First-principles data

Crystal	System	Theory	Remark	Bader partial charge on the gallium atom [e]	Total net charge on the ligands (Bader) [e]	Δz(Ga), outward positive [angstrom]	Minimum bond length of the Ga atom to the surface [angstrom]	Number of bonds anchoring the gallium atom to the surface that remain
fluorinated β-Ga$_2$O$_3$(010) with 11.6 F/nm²	top Ga atom (originally bonded to 3 F and 2 O) carrying 2 OH (the surface has 2 F fewer), surface unit cell of 1.37 nm²	r2SCAN+rVV10	the surface is metastable, as it has a lower form	2.04	-1.23	0.02	1.86	3